First-principles data

Ta2NbSi2 (P4/mbm) / PET-OMAD-S (machine-learned potential) / formation energy per atom: -0.7 eV per atom
In2CuAsS2 (I-4m2), Se atom occupying a S lattice site (SeS), 1 out of 10 / MS1 (remark: doubtful: it includes the strain energy of another functional's geometry) / substitutional energy: 0.1 eV
Fe2Co2Ni (R3m) / AM05 / magnetic moment: 1.8 μ_B/atom
Sc2SbSe (P-6m2) / DFT-r2SCAN / lattice parameter a: 4.011 Å / c: 6.721 Å
InAg2MgBa (I-4m2), Cs atom occupying a Ba lattice site (CsBa), 1 out of 5 / DFT-HSE06 / substitutional energy: 1.8 eV
Fe7Co5Pd2 (P4/mmm) / mBEEF / electronic DOS in a window of about ±0.4 eV centered on the Fermi energy: 0.556 states/eV per atom / spin polarization ratio near the Fermi energy: -54.69 % / maximum local spin moment: 3.109 μ_B
B5P2AsSb2 (C2) / HISS (remark: doubtful) / electron effective mass: 0.28 m_0
RhIr2 (P-3m1) / DFT-r2SCAN / electronic DOS in a window of about ±0.2 eV centered on the Fermi energy: 0.974 states/eV per atom / mean carrier speed at the Fermi energy: 6.379 10⁵ m/s